Computed values

Formula & Case & Functional & Remark & E^f (q = +1) [eV] & E^f (q = 0) [eV] \\
\hline
an O vacancy near the interface of HfO2/SiO2 on Si(001) & 4.6 Å into the amorphous HfO2 from interface 3, the second interface of SiO2 with HfO2, at a site bonded to 3 Hf, Fermi level at the VBM of Si, against O2 molecules & DFT (r2SCAN) & one site in one model; not checked against measurements & 6.55 & 6.68 \\